Computed values

[DFT (r2SCAN)] a-InZnO (In:Zn = 1:3), Zn atom (bonded to 4 O; 2.98 Å from the defect) at an O vacancy (charge 0; the missing O was bonded to 2 In and 2 Zn; nearest metals In at 1.5 Å, In at 2.0 Å, Zn at 2.5 Å, Zn at 2.9 Å and Zn at 3.0 Å) (remark: such values missed their lab check; a learned potential made the glass; includes a lasting rearrangement of the glass): ⁶⁷Zn C_Q = 24.5 MHz, ηQ = 0.89
[DFT (r2SCAN)] C (space group Fd-3m), Zr on C's site, net spin 1 μB at charge +1 and 0 μB at charge 0 (remark: this method missed its lab check): (0/+) thermodynamic transition level above the valence band edge = 0.12 eV, donor ionization energy (0/+) = 4.24 eV
[harmonic transition-state theory on rev-vdW-DF2] HCOOH* → HCO* + OH* on N(CH₃)₂/Mo(110) (N(CH₃)₂ precoverage = 4.5 nm⁻²), 1.12 nm² surface supercell (remark: this method missed its lab check on clean surfaces' barriers; the layer rearranges into a higher form than its reference, and a lower one may exist; any barrier to entering the layer is left out): log10 of the unblocked reaction probability per gas-surface encounter at 300 °C (no blocking by the layer) = -0.5
[r2SCAN+rVV10] wurtzite-phase AlN (0001) layer between two grounded O-terminated IrO₂ (101) contacts, 8 cation planes thick, rutile IrO2 strained to fit the film, single domain, polarized from bottom to top, with one N vacancy in the outermost layer at the top interface, one per 50 Å², neutral cell, planes counted from the interface that the polarization points away from (remark: not checked against measurements; an electrode reconstructed): out-of-plane polar cation–anion displacement in cation layer 7 = 0.59 angstrom, out-of-plane polar cation–anion displacement in cation layer 8 = 0.63 angstrom
[r2SCAN ΔSCF on r2SCAN+rVV10 geometries] clean m-HfO₂(001), C atom (bonded to 2 F and C, and to O of the surface) of intact adsorbed hexafluorobutadiene, θ = 0.95 nm⁻² (remark: not checked against measurements; the surface is metastable, as it has a lower form; at best metastable, as a reacted form is lower; a bond of the surface opens): ΔBE_initial-state(C 1s) vs. C bonded to 2 F and C in C₄F₆(g) = 1.50 eV
[DFT (r2SCAN)] cubic Sc2O3 (space group Ia-3), N on O's site, net spin 2 μB at charge +3 and 1 μB at charge +2 (remark: one charge is never the lowest (negative U); from an extrapolated curve; such values missed their lab check): relaxation energy in charge state +3, from the equilibrium geometry of charge state +2 = 1.06 eV, mean number of phonons emitted (Huang–Rhys factor) on relaxing in charge state +3 from the charge +2 geometry = 19
[HISS] oxygen vacancy near the HfSiO₄/Si(001) interface, 2.9 Å deep in a-HfSiO₄ on the lower Si(001) face, interface 2, 3 Hf neighbours (remark: one site in one model; one charge is only metastable; includes a wider rearrangement of the stack; the carrier is trapped on other atoms nearby; not converged with the cell's size; the same calculation in HSE06 missed its lab check): defect level (+1/0) above EV of silicon = -0.01 eV
[hybrid DFT (HSE06)] monoclinic zirconium oxide (space group P2₁/c, No. 14), point defect Fe_Zr, charge -2, spin 2, about C1 symmetry, nucleus: O with 2 Zr at 1.96 to 2.07 Å and 1 Fe at 2.09 Å, 2.09 Å from the atom with the most spin: isotropic ¹⁷O hyperfine constant A_iso = -10.6 MHz, anisotropic ¹⁷O hyperfine coupling constant b (A∥ = a + 2b) = -1.73 MHz, ¹⁷O quadrupolar coupling constant CQ = 0.38 MHz, quadrupolar asymmetry parameter ηQ = 0.32, ∫(ρ↑ − ρ↓) dV over the atom's Voronoi cell = 0.037 electrons, s-orbital spin population in the atom's PAW sphere = 0.005 electrons
[rev-vdW-DF2] pristine Ti(0001), ordered monolayer of the carboxylic acid C5H10O2 (R-COOH → RCOO* + ½ H2, R = butyl), 3.85 molecules per square nanometre, with 2 in the computational cell (remark: not checked against measurements; r2SCAN+rVV10's magnetism here may be an artefact): bare-surface work function Φ0 = 4.58 eV
[PBE0-D3(BJ)/SMD//B3LYP-D4 with no outer waters and a literature proton hydration energy] [Cu(C₅HF₆O₂)(H₂O)₄]⁺ + e⁻ ⇌ [Cu(C₅HF₆O₂)(H₂O)₂] + 2 H₂O couple in water, ligand, in any protonation state: hexafluoroacetylacetonate (remark: the same calculation in ωB97M-V/SMD missed its lab check; the method's mean absolute error on like measurements is 0.38 V): standard redox potential (vs. SHE) = 0.29 V
[rev-vdW-DF2//r2SCAN+rVV10] CO adsorbed on Ge(111), with one Cl on each top Ge atom, coverage 0.80 per nm², intact (remark: not checked against measurements): adsorption energy E_ads (negative = exothermic) = -0.08 eV
[LAK on r2SCAN geometries] a-GaZnO (Ga:Zn = 1:1), O atom (neighbours Ga at 1.82 Å (which has 4 O), Zn at 1.91 Å (4 O), Zn at 1.98 Å (4 O); 3.44 Å from the defect) at an O vacancy holding two H (charge 0; as two H on metals; the missing O was bonded to 2 Ga and 1 Zn; nearest metals Ga at 1.8 Å, Ga at 1.9 Å, Zn at 2.4 Å, Zn at 2.6 Å and Ga at 3.4 Å) (remark: such values missed their lab check; a learned potential made the glass; includes a lasting rearrangement of the glass): NQCC C_Q for ¹⁷O = 3.53 MHz, ηQ = 0.85